According to HSE06 with spin–orbit coupling, BaSrMgAsP in Cmc2₁ has a number density of carriers of each sign without doping at 900 K of 3.9e+15 per cm³.

At the r2SCAN with spin–orbit coupling level, arsenopyrite-type RuSbS (remark: The undoped crystal's own electrons and holes change the coefficient by 10 μV/K or more up to 10¹⁹ per cm³ at 900 K, and the second set's often at heavier doping and lower temperature too. Those values hang on the gap, and on giving electrons and holes the same relaxation time. r2SCAN usually makes a gap too narrow. HSE06 gives these bands a gap of 1.49 eV) shows a number density of carriers of each sign without doping at 600 K of 1.4e+16 per cm³ and a number density of carriers of each sign without doping at 900 K of 1e+18 per cm³.

According to r2SCAN with spin–orbit coupling, CuInZrSe₂S in Cmcm (remark: The undoped crystal's own electrons and holes change the coefficient by 10 μV/K or more up to 10¹⁸ per cm³ at 600 K and up to 10¹⁹ at 900 K, and the second set's often at heavier doping and lower temperature too. Those values hang on the gap, and on giving electrons and holes the same relaxation time. r2SCAN usually makes a gap too narrow. HSE06 gives these bands a gap of 0.79 eV) has a number density of carriers of each sign without doping at room temperature of 2.7e+15 per cm³, a number density of carriers of each sign without doping at 600 K of 7.8e+17 per cm³ and a number density of carriers of each sign without doping at 900 K of 7.9e+18 per cm³.

According to r2SCAN with spin–orbit coupling, RuAsP in Pmn2₁ (remark: The undoped crystal's own electrons and holes change the coefficient by 10 μV/K or more up to 10¹⁸ per cm³ at 600 K and up to 10¹⁹ at 900 K, and the second set's often at heavier doping and lower temperature too. Those values hang on the gap, and on giving electrons and holes the same relaxation time. r2SCAN usually makes a gap too narrow. HSE06 gives these bands a gap of 0.98 eV) has a number density of carriers of each sign without doping at room temperature of 3.1e+14 per cm³, a number density of carriers of each sign without doping at 600 K of 3.8e+17 per cm³ and a number density of carriers of each sign without doping at 900 K of 6.5e+18 per cm³.

At the HSE06 with spin–orbit coupling level, IrSbS in Pca21 shows a number density of carriers of each sign without doping at 900 K of 2.4e+15 per cm³.

At the r2SCAN+U with spin–orbit coupling level, Ni₂Sc₂O₇ in Fd3̄m (remark: The undoped crystal's own electrons and holes change the coefficient by 10 μV/K or more up to 10¹⁹ per cm³ at 900 K, and the second set's often at heavier doping and lower temperature too. Those values hang on the gap, and on giving electrons and holes the same relaxation time. HSE06 gives these bands a gap of 1.99 eV) shows a number density of carriers of each sign without doping at 600 K of 2.2e+16 per cm³ and a number density of carriers of each sign without doping at 900 K of 1.2e+18 per cm³.

According to r2SCAN with spin–orbit coupling, AgInGeTe₄ in I4̄ (remark: The undoped crystal's own electrons and holes change the coefficient by 10 μV/K or more up to 10¹⁸ per cm³ at 900 K, and the second set's often at heavier doping and lower temperature too. Those values hang on the gap, and on giving electrons and holes the same relaxation time. r2SCAN usually makes a gap too narrow. HSE06 gives these bands a gap of 1.10 eV) has a number density of carriers of each sign without doping at 600 K of 3.8e+16 per cm³ and a number density of carriers of each sign without doping at 900 K of 9.9e+17 per cm³.

According to r2SCAN with spin–orbit coupling, antimony trisulfide (Sb₂S₃) in R3̄m (remark: The undoped crystal's own electrons and holes change the coefficient by 10 μV/K or more up to 10¹⁸ per cm³ at 600 K and up to 10¹⁹ at 900 K, and the second set's often at heavier doping and lower temperature too. Those values hang on the gap, and on giving electrons and holes the same relaxation time. r2SCAN usually makes a gap too narrow. HSE06 gives these bands a gap of 0.70 eV) has a number density of carriers of each sign without doping at room temperature of 9.7e+14 per cm³, a number density of carriers of each sign without doping at 600 K of 3.9e+17 per cm³ and a number density of carriers of each sign without doping at 900 K of 4.3e+18 per cm³.

At the r2SCAN with spin–orbit coupling level, zinc-blende gallium arsenide (remark: The undoped crystal's own electrons and holes change the coefficient by 10 μV/K or more up to 10¹⁸ per cm³ at 900 K, and the second set's often at heavier doping and lower temperature too. Those values hang on the gap, and on giving electrons and holes the same relaxation time. r2SCAN usually makes a gap too narrow. HSE06 gives these bands a gap of 1.26 eV) shows a number density of carriers of each sign without doping at 600 K of 1.6e+15 per cm³ and a number density of carriers of each sign without doping at 900 K of 5.9e+16 per cm³.

At the r2SCAN with spin–orbit coupling level, montroydite (mercuric oxide) shows a number density of carriers of each sign without doping at 900 K of 4.2e+16 per cm³.

According to r2SCAN with spin–orbit coupling, TlBSe₃ in Cc (remark: The undoped crystal's own electrons and holes change the coefficient by 10 μV/K or more up to 10¹⁸ per cm³ at 900 K, and the second set's often at heavier doping and lower temperature too. Those values hang on the gap, and on giving electrons and holes the same relaxation time. r2SCAN usually makes a gap too narrow. HSE06 gives these bands a gap of 1.56 eV) has a number density of carriers of each sign without doping at 600 K of 2.2e+15 per cm³ and a number density of carriers of each sign without doping at 900 K of 1.5e+17 per cm³.

According to HSE06 with spin–orbit coupling, HgCd3Te4 in P-4m2 has a number density of carriers of each sign without doping at 600 K of 2.6e+15 per cm³ and a number density of carriers of each sign without doping at 900 K of 7.7e+16 per cm³.

At the HSE06 with spin–orbit coupling level, LiGe in I4₁/a shows a number density of carriers of each sign without doping at room temperature of 9.7e+19 per cm³, a number density of carriers of each sign without doping at 600 K of 1.3e+20 per cm³ and a number density of carriers of each sign without doping at 900 K of 1.8e+20 per cm³.

At the r2SCAN with spin–orbit coupling level, SrCaP2 in P-62m (remark: The undoped crystal's own electrons and holes change the coefficient by 10 μV/K or more up to 10¹⁹ per cm³ at 900 K, and the second set's often at heavier doping and lower temperature too. Those values hang on the gap, and on giving electrons and holes the same relaxation time. r2SCAN usually makes a gap too narrow. HSE06 gives these bands a gap of 1.11 eV) shows a number density of carriers of each sign without doping at 600 K of 6.2e+16 per cm³ and a number density of carriers of each sign without doping at 900 K of 1.5e+18 per cm³.

At the HSE06 with spin–orbit coupling level, cubic tungsten trioxide shows a number density of carriers of each sign without doping at 900 K of 2.6e+16 per cm³.

At the r2SCAN with spin–orbit coupling level, Cu₃Mg₂SbO₆ in R3̄c (remark: The undoped crystal's own electrons and holes change the coefficient by 10 μV/K or more up to 10¹⁸ per cm³ at 900 K, and the second set's often at heavier doping and lower temperature too. Those values hang on the gap, and on giving electrons and holes the same relaxation time. r2SCAN usually makes a gap too narrow. HSE06 gives these bands a gap of 2.50 eV) shows a number density of carriers of each sign without doping at 900 K of 5.1e+16 per cm³.

At the r2SCAN with spin–orbit coupling level, SiAs₂Te₄ in R3̄m (remark: The undoped crystal's own electrons and holes change the coefficient by 10 μV/K or more up to 10²⁰ per cm³ at 300 K, up to 10²⁰ at 600 K and up to 10²¹ at 900 K, and the second set's often at heavier doping and lower temperature too. Those values, of which some even have their sign reversed, hang on the overlap, and on giving electrons and holes the same relaxation time. r2SCAN can close a real gap. HSE06 gives these bands a gap of 0.02 eV) shows a number density of carriers of each sign without doping at room temperature of 3.1e+19 per cm³, a number density of carriers of each sign without doping at 600 K of 8e+19 per cm³ and a number density of carriers of each sign without doping at 900 K of 1.7e+20 per cm³.

At the HSE06 with spin–orbit coupling level, La₂ZnSnS₅ in Cmc2₁ shows a number density of carriers of each sign without doping at 600 K of 2.4e+15 per cm³ and a number density of carriers of each sign without doping at 900 K of 1.7e+17 per cm³.

At the r2SCAN with spin–orbit coupling level, Cu₂InAlSe₂S₂ in C2 (remark: The undoped crystal's own electrons and holes change the coefficient by 10 μV/K or more up to 10¹⁸ per cm³ at 900 K, and the second set's often at heavier doping and lower temperature too. Those values hang on the gap, and on giving electrons and holes the same relaxation time. r2SCAN usually makes a gap too narrow. HSE06 gives these bands a gap of 1.71 eV) shows a number density of carriers of each sign without doping at 600 K of 5.7e+15 per cm³ and a number density of carriers of each sign without doping at 900 K of 2.4e+17 per cm³.

According to r2SCAN with spin–orbit coupling, BaCu₂GeSeS₃ in P1 (remark: The undoped crystal's own electrons and holes change the coefficient by 10 μV/K or more up to 10¹⁸ per cm³ at 900 K, and the second set's often at heavier doping and lower temperature too. Those values hang on the gap, and on giving electrons and holes the same relaxation time. r2SCAN usually makes a gap too narrow. HSE06 gives these bands a gap of 1.60 eV) has a number density of carriers of each sign without doping at 600 K of 1.5e+16 per cm³ and a number density of carriers of each sign without doping at 900 K of 3.8e+17 per cm³.

According to r2SCAN with spin–orbit coupling, LaAuSn in P6₃mc (remark: The undoped crystal's own electrons and holes change the coefficient by 10 μV/K or more up to 10²⁰ per cm³ at 300 K, up to 10²⁰ at 600 K and up to 10²⁰ at 900 K, and the second set's often at heavier doping and lower temperature too. Those values, of which some even have their sign reversed, hang on the overlap, and on giving electrons and holes the same relaxation time. r2SCAN can close a real gap) has a number density of carriers of each sign without doping at room temperature of 9.1e+19 per cm³, a number density of carriers of each sign without doping at 600 K of 1.6e+20 per cm³ and a number density of carriers of each sign without doping at 900 K of 2.6e+20 per cm³.

According to HSE06 with spin–orbit coupling, SrSn₄Te₅ in Immm has a number density of carriers of each sign without doping at room temperature of 1.9e+14 per cm³, a number density of carriers of each sign without doping at 600 K of 9.7e+16 per cm³ and a number density of carriers of each sign without doping at 900 K of 1.5e+18 per cm³.

At the HSE06 with spin–orbit coupling level, Nb₂Rh₂InSb in I4̄2d shows a number density of carriers of each sign without doping at 600 K of 1.3e+16 per cm³ and a number density of carriers of each sign without doping at 900 K of 4.6e+17 per cm³.

At the r2SCAN with spin–orbit coupling level, rhodium silicide (RhSi) in P2₁/c (remark: The undoped crystal's own electrons and holes change the coefficient by 10 μV/K or more up to 10²⁰ per cm³ at 300 K, up to 10²¹ at 600 K and up to 10²¹ at 900 K, and the second set's often at heavier doping and lower temperature too. Those values, of which some even have their sign reversed, hang on the overlap, and on giving electrons and holes the same relaxation time. HSE06 gives these bands no gap) shows a number density of carriers of each sign without doping at room temperature of 3.3e+20 per cm³, a number density of carriers of each sign without doping at 600 K of 3.8e+20 per cm³ and a number density of carriers of each sign without doping at 900 K of 4.7e+20 per cm³.